DFT results

Compound & Symmetry & System & Functional & Remark & top zone-centre optical mode [cm-1] \\
\hline
K$_3$NaO$_2$ & #115 & - & SevenNet-0 (machine-learned potential) & without LO-TO splitting & 272 \\
Sr$_5$MgO$_6$ & #12 & under biaxial strain of +2% in the (100) plane & r2SCAN meta-GGA & without LO-TO splitting & 451 \\
Sr$_2$IrGa & #160 & - & SevenNet-l3i5 (machine-learned potential) & without LO-TO splitting & 227 \\
TiMo$_2$RuN$_2$ & #44 & - & SevenNet-0 (machine-learned potential) & without LO-TO splitting & 517 \\